First-principles data

DFT (LDA) run on C₃N in Cmmm, neutral N vacancy defect, supercell size: 32 atoms finished: M_tot per cell = 2.986 Bohr magnetons
DFT-r2SCAN run on 21R-silicon carbide, Bi at the Si position (site 2 of 7), x_Bi = 4.76% (remark: doubtful) finished: M_tot per cell = 0.500 Bohr magnetons, largest atomic spin magnetic moment = 0.053 Bohr magnetons
DFT-HSE06 run on thortveitite-type In2Ge2O7 in C2/m, Sr substituting for In, 1 in 6 finished: M_tot per cell = 1 Bohr magnetons
DFT-r2SCAN run on C40 CrSi2 in P6222, Be substituting for Si, 1 in 18 finished: M_tot per cell = 1.966 Bohr magnetons, largest atomic spin magnetic moment = 0.497 Bohr magnetons
r2SCAN+D4 run on H₂ZnSO₅ in C2/c, neutral H vacancy defect, supercell size: 36 atoms finished: M_tot per cell = 1 Bohr magnetons, largest atomic spin magnetic moment = 0.376 Bohr magnetons
DFT-r2SCAN run on AgScRb₂F₆ in I4/mmm, O at the F position, 1 in every 18 substituted finished: M_tot per cell = 0.953 Bohr magnetons, largest atomic spin magnetic moment = 0.481 Bohr magnetons
r2SCAN+rVV10 run on graphite (carbon) in P6₃/mmc, substitutional Zn atom (site 1 of 2), 1 in every 48 substituted (remark: doubtful: the moment doesn't fit the electron count, so bands are partly filled on this k-mesh) finished: M_tot per cell = 1.556 Bohr magnetons, largest atomic spin magnetic moment = 0.147 Bohr magnetons
r2SCAN+rVV10 run on Zn₂Cd₂SSe₃ in Amm2, neutral Zn vacancy defect (next to 4 Se), supercell size: 32 atoms (remark: doubtful: the moment doesn't fit the electron count, so bands are partly filled on this k-mesh) finished: M_tot per cell = 1.161 Bohr magnetons, largest atomic spin magnetic moment = 0.198 Bohr magnetons
DFT (LDA) run on NaCN₄H₃O in Pmma, B at the C position, 1 in every 4 substituted finished: M_tot per cell = 1 Bohr magnetons, largest atomic spin magnetic moment = 0.225 Bohr magnetons
DFT-PBEsol run on PuNa₅O₆ in C2/m, F at the O position (site 1 of 2), 1 in every 18 substituted finished: M_tot per cell = 4 Bohr magnetons, largest atomic spin magnetic moment = 1.890 Bohr magnetons
DFT-r2SCAN run on Sn₃Ca₉O₂ in P-3m1, neutral Sn vacancy defect (site 2 of 2), supercell size: 28 atoms finished: M_tot per cell = 2 Bohr magnetons, largest atomic spin magnetic moment = 0.071 Bohr magnetons
DFT-PBEsol run on SnHf₂GeO₈ in Pm, Ta at the Sn position, 1 in every 4 substituted (remark: doubtful: the moment doesn't fit the electron count, so bands are partly filled on this k-mesh) finished: M_tot per cell = 0.509 Bohr magnetons, largest atomic spin magnetic moment = 0.090 Bohr magnetons
vdW-DF run on Co₃Rh in P6₃/mmc, neutral C at an interstitial site, supercell size: 24 atoms (remark: doubtful) finished: M_tot per cell = 32.31 Bohr magnetons
DFT (LDA) run on ordered BaSe₀.₂₅Te₀.₇₅ in Cmmm, neutral Te vacancy defect (site 2 of 2), supercell size: 32 atoms (remark: doubtful: the moment doesn't fit the electron count, so bands are partly filled on this k-mesh) finished: M_tot per cell = 0.750 Bohr magnetons, largest atomic spin magnetic moment = 0.009 Bohr magnetons
DFT-HSE06 run on CoRaTeO₆ in P312, neutral interstitial O, supercell size: 27 atoms finished: M_tot per cell = 5 Bohr magnetons, largest atomic spin magnetic moment = 1.318 Bohr magnetons
BEEF-vdW run on Ga4Al4P7As in R3m, Si substituting for Al (site 4 of 4), 1 in 12 (remark: doubtful) finished: M_tot per cell = 0.251 Bohr magnetons, largest atomic spin magnetic moment = 0.028 Bohr magnetons
DFT-PBEsol run on In2GaAlSb4 in P-4m2, neutral Sb-on-In antisite (site 3 of 3), 32-atom cell (remark: doubtful) finished: M_tot per cell = 0.124 Bohr magnetons, largest atomic spin magnetic moment = 0.010 Bohr magnetons
TASK run on InSc₃S₆ in R3, Sb at the S position (site 2 of 2), 1 in every 24 substituted finished: M_tot per cell = 1 Bohr magnetons, largest atomic spin magnetic moment = 0.335 Bohr magnetons
vdW-DF2 run on Al₂In₄As₅Sb in P3m1, neutral In on the As site (site 1 of 5), supercell size: 36 atoms finished: M_tot per cell = 0.000 Bohr magnetons, largest atomic spin magnetic moment = 0.000 Bohr magnetons
DFT-r2SCAN run on Sc₄GeO₈ in C2/m, neutral Sc vacancy defect (4-fold site), supercell size: 26 atoms (remark: doubtful) finished: M_tot per cell = 1 Bohr magnetons, largest atomic spin magnetic moment = 0.817 Bohr magnetons
PBEsol+U run on wolframite-type nickel molybdate, Al at the Ni position, 1 in every 4 substituted (remark: not the ground state) finished: M_tot per cell = 5 Bohr magnetons, largest atomic spin magnetic moment = 1.623 Bohr magnetons
HSE06+D3(BJ) run on 1T-vanadium diselenide, I at the Se position, 1 in every 18 substituted (remark: doubtful) finished: M_tot per cell = 4.189 Bohr magnetons, largest atomic spin magnetic moment = 1.635 Bohr magnetons
DFT-r2SCAN run on chalcopyrite copper indium telluride, W at the In position, x_W = 10% finished: M_tot per cell = 1 Bohr magnetons, largest atomic spin magnetic moment = 0.717 Bohr magnetons
r2SCAN+D3(BJ) run on CuY₃SiSe₇ in P6₃, neutral Y vacancy defect, supercell size: 24 atoms (remark: doubtful: the moment doesn't fit the electron count, so bands are partly filled on this k-mesh) finished: M_tot per cell = 0.874 Bohr magnetons, largest atomic spin magnetic moment = 0.254 Bohr magnetons